First-principles data

With ωB97M-V/C-PCM//B3LYP-D4 with no outer waters, we obtain for the reaction [Zn(NH3)4]²⁺ + NH3 ⇌ [Zn(NH3)5]²⁺ in aqueous solution (remark: the same calculation in ωB97M-V/SMD missed its lab check) a log₁₀ K_bind (25 °C) of -0.5. Calculations on the aqueous equilibrium [BiCl2(H2O)6]⁺ + Cl⁻ ⇌ [BiCl3(H2O)3] + 3 H2O with PBE0-D3(BJ)/SMD//B3LYP-D4 with no outer waters (remark: the same calculation in ωB97M-V/SMD missed its lab check; the method's mean absolute error on like measurements is 8.8 log units) yield a log₁₀ K_bind (25 °C) of 12.8. With ωB97M-V/SMD//B3LYP-D4 with 12 explicit outer waters plus a DLPNO-CCSD(T) correction found without them, we obtain for the aqueous ligand exchange [Sc(H2O)7]³⁺ + SO4²⁻ → [Sc(SO4)(H2O)5]⁺ + 2 H2O (ligand, in any protonation state: sulfate) (remark: the same calculation in ωB97M-V/SMD missed its lab check; the method's mean absolute error on like measurements is 2.3 log units) a log₁₀ K_bind (25 °C) of 8.7. With PBE0-D3(BJ)/SMD//B3LYP-D4 with no outer waters, we obtain for the aqueous equilibrium [Ni(H2O)6]²⁺ + C2H8N2 ⇌ [Ni(C2H8N2)(H2O)4]²⁺ + 2 H2O (ligand, in any protonation state: ethylenediamine) (remark: the same calculation in ωB97M-V/SMD missed its lab check; the method's mean absolute error on like measurements is 8.8 log units) a log₁₀ K_bind (25 °C) of 15.0. With ωB97M-V/SMD//B3LYP-D4 with 12 explicit outer waters, we obtain for the ligand exchange [Zn(H2O)6]²⁺ + C2H3O3⁻ ⇄ [Zn(C2H3O3)(H2O)4]⁺ + 2 H2O in aqueous medium (ligand, in any protonation state: glycolate) (remark: this method missed its lab check; the method's mean absolute error on like measurements is 1.8 log units) a log₁₀ K_bind (25 °C) of 6.0 and a ΔrG⦵(25 °C) of -34.0 kJ/mol. With PBE0-D3(BJ)/SMD//B3LYP-D4 with no outer waters, we obtain for the solution-phase equilibrium HO2⁻ + [Mn(H2O)6]²⁺ ⇌ [Mn(HO2)(H2O)5]⁺ + H2O (solvent: water) (ligand, in any protonation state: peroxide) (remark: the same calculation in ωB97M-V/SMD missed its lab check; the method's mean absolute error on like measurements is 8.8 log units) a log₁₀ K_bind (25 °C) of 9.6. With ωB97M-V/C-PCM//B3LYP-D4 with no outer waters, we obtain for [Ru(H2O)6]3+ + C4H13N3 = [Ru(C4H13N3)(H2O)3]3+ + 3 H2O (aqueous) (ligand, in any protonation state: diethylenetriamine) (remark: the same calculation in ωB97M-V/SMD missed its lab check) a log₁₀ K_bind (25 °C) of 50.5. Calculations on the aqueous equilibrium [Cu(H2O)4]⁺ + C7H5O2⁻ ⇌ [Cu(C7H5O2)(H2O)2] + 2 H2O (ligand, in any protonation state: benzoate) with r2SCAN-D4/SMD//B3LYP-D4 with no outer waters (remark: the same calculation in ωB97M-V/SMD missed its lab check; the method's mean absolute error on like measurements is 8.8 log units) yield a log₁₀ K_bind (25 °C) of 8.4.